formula  symmetry  functional  result
ErPdTl  P-62m  r²SCAN  interband part of Im ε(ω) at a photon energy of 0.5 eV 30; interband part of Im ε(ω) at a photon energy of 0.75 eV 30; interband part of Im ε(ω) at a photon energy of 1 eV 38; interband part of Im ε(ω) at a photon energy of 1.25 eV 26; interband part of Im ε(ω) at a photon energy of 1.5 eV 25; interband part of Im ε(ω) at a photon energy of 2 eV 20
hexagonal Zn2CuRhBa4  P-6m2  r2SCAN+rVV10  interband part of Im ε(ω) at a photon energy of 0.5 eV 55; interband part of Im ε(ω) at a photon energy of 0.75 eV 34; interband part of Im ε(ω) at a photon energy of 1 eV 27; interband part of Im ε(ω) at a photon energy of 1.25 eV 27; interband part of Im ε(ω) at a photon energy of 1.5 eV 15; interband part of Im ε(ω) at a photon energy of 2 eV 10
tetragonal Zn3Rh4Nb  P4/mmm  r²SCAN  interband part of Im ε(ω) at a photon energy of 0.5 eV 34; interband part of Im ε(ω) at a photon energy of 0.75 eV 31; interband part of Im ε(ω) at a photon energy of 1 eV 26; interband part of Im ε(ω) at a photon energy of 1.25 eV 27; interband part of Im ε(ω) at a photon energy of 1.5 eV 26; interband part of Im ε(ω) at a photon energy of 2 eV 24
monoclinic Ir2NbTe6  C2/m  r2SCAN+rVV10  interband part of Im ε(ω) at a photon energy of 3 eV 14; interband part of Im ε(ω) at a photon energy of 5 eV 8.2
tetragonal AlIn3Y4  P4/mmm  r²SCAN  interband part of Im ε(ω) at a photon energy of 3 eV 12; interband part of Im ε(ω) at a photon energy of 5 eV 5.2
tetragonal Sn2AlNi7As2  I4/mmm  r²SCAN  interband part of Im ε(ω) at a photon energy of 3 eV 12; interband part of Im ε(ω) at a photon energy of 5 eV 6.6
cubic SnPtRhNi  F-43m  r²SCAN  interband part of Im ε(ω) at a photon energy of 3 eV 12; interband part of Im ε(ω) at a photon energy of 5 eV 7.6
rhombohedral In2Ag4CaBa  R-3m  r²SCAN  interband part of Im ε(ω) at a photon energy of 3 eV 5.2; interband part of Im ε(ω) at a photon energy of 5 eV 4.2
Ti2SnP  R3m  r²SCAN  interband part of Im ε(ω) at a photon energy of 0.5 eV 36; interband part of Im ε(ω) at a photon energy of 0.75 eV 34; interband part of Im ε(ω) at a photon energy of 1 eV 23; interband part of Im ε(ω) at a photon energy of 1.25 eV 20; interband part of Im ε(ω) at a photon energy of 1.5 eV 22; interband part of Im ε(ω) at a photon energy of 2 eV 21
orthorhombic RhMgLa  Pnma  r²SCAN  interband part of Im ε(ω) at a photon energy of 0.5 eV 76; interband part of Im ε(ω) at a photon energy of 0.75 eV 53; interband part of Im ε(ω) at a photon energy of 1 eV 42; interband part of Im ε(ω) at a photon energy of 1.25 eV 29; interband part of Im ε(ω) at a photon energy of 1.5 eV 23; interband part of Im ε(ω) at a photon energy of 2 eV 20
cubic FeCaBa2O6  Fm-3m  r2SCAN+U  interband part of Im ε(ω) at a photon energy of 3 eV 7.9; interband part of Im ε(ω) at a photon energy of 5 eV 3.6
tetragonal Ni2YAs2  P4/nmm  r²SCAN  interband part of Im ε(ω) at a photon energy of 3 eV 11; interband part of Im ε(ω) at a photon energy of 5 eV 8.6